PBEsol run on Nb₂Fe₃Co (P6₃/mmc) finished: magnetic moment = 0.37 μ_B/atom
r2SCAN run on ZnCd4S4Se (P1), -0.5% uniaxial strain along [010] finished: average volume per atom = 24.7 A^3/atom
r2SCAN run on CrPt₅ (P4/mmm) (remark: doubtful) finished: enthalpy of formation = -0.14 eV atom⁻¹
HSE06 run on Al (Fm-3m), at 5 GPa finished: calculated E_g = 0.00 eV; vs experiment: Al (Fm-3m) at ambient pressure: band gap = 0 eV (a metal, no gap)
PBE0 run on NaYSSe (R3m) finished: average volume per atom = 24.0 A^3/atom
r2SCAN run on Sr₂CuO₃ (Immm), +3% biaxial strain in the (100) plane finished: density of states within about 0.2 eV of the Fermi energy = 0.122 states/eV per atom, ΔE vs. the undeformed cell = 19.91 meV/atom, direction-averaged in-plane stress σ_ip (positive for tension) = 7.142 GPa
r2SCAN run on SnReTe₄ (P2/m) (remark: doubtful: it includes the strain energy of another functional's geometry) finished: enthalpy of formation = 0.01 eV atom⁻¹
PBEsol run on Fe₁₃Ge₃ (Pm3̄m), +1.5% uniaxial strain along [111] finished: density of states within about 0.4 eV of the Fermi energy = 0.966 states/eV per atom, near-E_F spin polarization = -4.49 %, max. atomic spin moment m_s = 2.488 μ_B, ΔE vs. the undeformed cell = 2.522 meV/atom, uniaxial stress (tension positive) = 4.789 GPa
r2SCAN run on Re₂AlGaSi₂ (I4̄m2) finished: enthalpy of formation = -0.43 eV atom⁻¹
HSE06 run on Ag₂CdGeSSe₃ (Cm) finished: average volume per atom = 25.7 A^3/atom
HSE06+D3(BJ) run on romarchite (SnO), +1.2% uniaxial strain along [110] (remark: doubtful: the gap is so narrow that the bands may be crossed or inverted) finished: calculated lowest direct band-gap energy E_dir = 2.384 eV; vs experiment: unstrained SnO (P4/nmm): smallest direct gap = 2.5 eV
optPBE-vdW run on Ir₄Rh₄Zn₄Al₃Ge (P4̄2m) finished: calculated E_g = 0.00 eV
r2SCAN+SOC run on PdPt₃Se₈ (R3̄), +0.8% biaxial strain in the (0001) plane finished: density of states within about 0.4 eV of the Fermi energy = 0.614 states/eV per atom
AM05+SOC run on Ta₂MnRu₃ (P4/mmm) finished: calculated E_g = 0.00 eV
PET-OMat-S (machine-learned potential) run on Pd₇Si (Fm3̄m) finished: average volume per atom = 14.9 A^3/atom
r2SCAN run on Ru₅CoPd₃Pt (Pmm2) (remark: doubtful) finished: enthalpy of formation = 0.24 eV atom⁻¹
HSE06@PBE run on H₃GaNF₃ (Aem2), +0.75% biaxial strain in the (010) plane finished: calculated E_g = 7.52 eV
SOGGA run on SrZnC₂O₆ (R3̄) finished: m_e* = 0.96 m_e
r2SCAN-L run on Mo₂Co₅Rh (Amm2), +3% biaxial strain in the (010) plane finished: calculated E_g = 0.00 eV
PBEsol run on cubic perovskite TlNiF₃ finished: directional harmonic mean hole mass ⟨1/m_h*⟩⁻¹ = 3.136 m_e, max. atomic spin moment m_s = 1.531 μ_B
PBEsol run on CeCu₂Sn₂ (I4/mmm) finished: average volume per atom = 20.5 A^3/atom
r2SCAN+SOC run on Hf₃MoC₄ (I4/mmm) finished: enthalpy of formation = -0.83 eV atom⁻¹
HSE06 run on CsAgSe (Cmcm) (remark: doubtful) finished: directional harmonic mean hole mass ⟨1/m_h*⟩⁻¹ = 1.343 m_e
PBEsol run on Mg₃ZnSe₃Te (Pmm2) finished: bulk modulus K = 48 GPa